First-principles data

Q: What does AK13 give for Mn substituting for Cu in 2H-ScCuO2 (space group P63/mmc) (1 in 8)?
A: The net spin moment of the cell is 4 μB and the largest spin moment on one atom is 3.987 μB.

Q: What does HSE06 give for the point defect Ge(In) (6-fold site) in tetragonal In3S4 (space group I41/amd) (1 in every 12 substituted) (remark: doubtful: this method may have relaxed the cell to another structure than the given one)?
A: The density of states within about 0.4 eV of the Fermi level is 0.137 states/eV per atom.

Task: estimate the r2SCAN result for the (010) surface of K2PbSSe (space group P21/m) (4.3 Å film).
Answer: ionization energy 4.21 eV

Task: estimate the r2SCAN result for monoclinic Ir2In5 (space group C2/c).
Answer: density of states within about 0.4 eV of the Fermi level 0.264 states/eV per atom

Task: estimate the PBEsol+D3 result for a free-standing 2D crystal of rhombohedral SiSbSe3 (space group R-3) (1-layer-thick film).
Answer: hole mass (harmonic mean over directions) 0.660 m_e

Task: estimate the HSE06 result for the point defect He(i)^{0} in orthorhombic CaLaGaSi (space group Amm2) (calculated in a cell of 28 atoms).
Answer: density of states within about 0.4 eV of the Fermi level 0.346 states/eV per atom

Task: estimate the r²SCAN+D3(BJ) result for the point defect Ti(Ca) (next to 12 Au and 2 Ca) in hexagonal Ca2Au3Bi (space group P6/mmm) (1 in every 12 substituted).
Answer: spin polarisation near the Fermi level 2.32 % and largest spin moment on one atom 1.212 μB

Q: What does HSE06 give for the (001) surface of beta-BiFeO3 (space group Pnma) (5.4 Å film) (remark: not the ground state; doubtful: it includes the strain energy of another functional's geometry)?
A: The surface energy is 0.22 J/m2.

Task: estimate the PBEsol result for the point defect Si(P) (site 5 of 5) in trigonal Al6P5Sb (space group P3m1) (1 in every 15 substituted).
Answer: substitution energy 1.68 eV

Task: estimate the WC result for Cs2K2CdAs2 (space group R-3m).
Answer: hole mass (harmonic mean over directions) 1.205 m_e

Task: estimate the vdW-DF-cx result for a neutral Cu-on-Ir antisite in Mg4IrCu3 (space group P4/mmm) (32-atom cell).
Answer: density of states within about 0.4 eV of the Fermi level 0.350 states/eV per atom

Q: What does HSE06 give for the (10-10) surface of BaSr (space group P-3m1) (7.4 Å film)?
A: The calculated band gap is 0.00 eV.

Q: What does PBEsol give for the point defect Va(Ru)^{0} (3-fold site) in orthorhombic TaRuB (space group Pmma) (36-site supercell, all Δμ = 0 relative to the elemental phases)?
A: The defect formation energy is 2.61 eV.

Q: What does SevenNet-0 (machine-learned potential) give for the point defect Va(La)^{0} (13-fold site) in trigonal La9In3O2 (space group P-3m1) (28-site supercell, all Δμ = 0 relative to the elemental phases)?
A: The defect formation energy is 0.07 eV.

Q: What does r²SCAN+D3(BJ) give for a free-standing 2D crystal of monoclinic Bi2Sb3GaTe9 (space group Cm) (1-layer-thick film) (remark: doubtful)?
A: The ionization energy is 5.16 eV.

Task: estimate the r2SCAN result for a free-standing 2D crystal of monoclinic Pt2Se3Te (space group C2/m) (1-layer-thick film).
Answer: electron affinity 4.32 eV